Calculated properties

Task: estimate the HSE06-D3(BJ)//r²SCAN+rVV10 result for the reaction Al(OH)2* + F* → Al vacancy + AlF(OH)2(g) at a top Al atom (originally bonded to 5 F) on α-AlF3(01-12) at its fivefold site (1.92 nm² cell) (remark: not checked against measurements).
Answer: E_des of the etch product 5.88 eV